With r2SCAN+rVV10, against HSE06's band edges, we obtain for a hydrogen interstitial in zinc beryllium telluride (ZnBe3Te4) (No. 31) a defect's donor level, below the conduction-band bottom of 1.92 eV, a defect's acceptor level, above the valence-band top of 0.67 eV, a defect's deepest level, from the nearer band edge of 0.67 eV and a formation energy of interstitial H⁺ at the valence-band top of 1.56 eV.
With r2SCAN, against HSE06's band edges, we obtain for a lithium interstitial in TiAlBiSrO6 (No. 146) a defect's donor level, below the conduction-band bottom of 0.94 eV and a defect's deepest level, from the nearer band edge of 0.94 eV.
With r2SCAN, against HSE06's band edges, we obtain for a nitrogen substitutional on oxygen in potassium thallium uranium oxide (KTl7U2O10) (No. 1) a defect's donor level, below the conduction-band bottom of 2.07 eV, a dopant acceptor level above the valence-band top of 0.59 eV and a defect's deepest level, from the nearer band edge of 0.59 eV.
Calculations on a hydrogen interstitial in sodium rhodium sulfide (NaRhS2) (No. 166) with r2SCAN, against HSE06's band edges yield a defect's donor level, below the conduction-band bottom of 0.66 eV, a defect's acceptor level, above the valence-band top of 1.58 eV and a defect's deepest level, from the nearer band edge of 0.66 eV.